DFT results

Formula  Symmetry  Case  lab value  Theory  Remark  Result
Sc₄InN₅(100) surface  No. 12  d_slab = 4.6 Å  -  PBEsol  -  surface formation energy 3.37 J/m²
Au₂CdInSn  No. 187  -  -  SevenNet-l3i5 (machine-learned potential)  -  E_form -0.21 eV per atom
anti-CdCl2-type Cs2O  R-3m  (11-20) surface, 8.3 Å film  -  r2SCAN  -  valence band maximum below the vacuum level 2.00 eV
HfZr₂TiSi₄  No. 6  point defect Ti(Zr)[0] (site 2 of 2), periodic cell with 32 atoms  -  r2SCAN  -  avg. 1NN radial relaxation around the defect (+ outward, − inward) -0.049 Å; maximum host-atom displacement 0.068 Å
InGaAl₂N₄  No. 111  point defect Nᵢ[0], periodic cell with 64 atoms  -  r²SCAN+rVV10  -  net magnetic moment of the simulation cell (spin only) 1 μ_B; highest spin magnetic moment among all atomic sites 0.240 μ_B
lithium hydroxide  No. 129  point defect Mg(Li), 1 out of 16  -  rev-vdW-DF2  -  lattice parameter along the a axis 3.600 Å; mean dopant-site bond length (CN = 4) 1.970 Å
Au₂AgSn  No. 187  -  -  PET-OMAD-S (machine-learned potential)  -  mean atomic volume 21.1 A^3/atom
Ni2InSb  Pmn21  -  -  PET-OMat-S (machine-learned potential)  doubtful: it relaxed to a cell whose proportions differ from the given one's by over 8%  E_form -0.14 eV per atom
indium(110) surface  No. 229  d_slab = 5.4 Å  -  PBE  doubtful  DOS near EF (about ±0.2 eV) 0.701 states/eV per atom
WMo(010) surface  No. 74  d_slab = 4.4 Å  -  PBE  doubtful: it includes the strain energy of another functional's geometry  surface formation energy 2.92 J/m²
Mg₂GeSiN₄  No. 7  -  -  PBE  -  average distance from Si to its 4 nearest neighbors 1.765 Å
Pb₅S₃Se₂(010) surface  No. 71  d_slab = 9.2 Å  -  TPSS  -  valence band maximum below the vacuum level 4.47 eV
Ag₂CuAl₂(010) surface  No. 71  d_slab = 3.9 Å  -  PBEsol  -  work function φ 3.97 eV
CrSi  P213  -  formation enthalpy -53.3 kJ/mol (298 K, Knudsen effusion mass spectrometry)  PET-OMat-S (machine-learned potential)  -  E_form -0.29 eV per atom
SnSi4C2Ge3  Cm  -  -  PET-OMAD-S (machine-learned potential)  -  wavenumber of the lowest-lying optical phonon at the Brillouin zone centre (negative if imaginary) 86.79 cm⁻¹
K2PdCl6  Fm-3m  -  -  HSE06  -  calculated width of the largest electronic gap close to EF 3.671 eV; calculated energy gap between occupied and unoccupied states 2.280 eV
SnGe₂SeTe₂  No. 156  -  -  PBEsol  -  wavenumber of the lowest-lying optical phonon at the Brillouin zone centre (negative if imaginary) 44.77 cm⁻¹
HfZrO4  P-4m2  -  -  PBEsol  -  calculated width of the largest electronic gap close to EF 4.223 eV; calculated energy gap between occupied and unoccupied states 4.223 eV
In₂Ga₃As₅(112̄0) surface  No. 160  d_slab = 6.2 Å  -  optB88-vdW  -  electron affinity χ 4.63 eV
PdSe2  Pa-3  -  -  PBEsol  -  E_form -0.29 eV per atom
zinc sulphide  No. 160  point defect Br(S), -1% (111) epitaxial strain, dopant fraction 1/16  -  PBE  doubtful: it includes the strain energy of another functional's geometry  substitutional energy 2.12 eV
SnGe₄Te₅  No. 160  -  -  LDA  -  K0 44 GPa
Sc2Al  P63/mmc  (11-20) surface, 12.2 Å film  -  PET-MAD-S 1.6 (machine-learned potential)  -  surface formation energy 1.42 J/m²
Li6CaCl8  Fm-3m  Pb substituting for Li, 1 in 12  -  optB88-vdW  -  net magnetic moment of the simulation cell (spin only) 1 μ_B; highest spin magnetic moment among all atomic sites 0.546 μ_B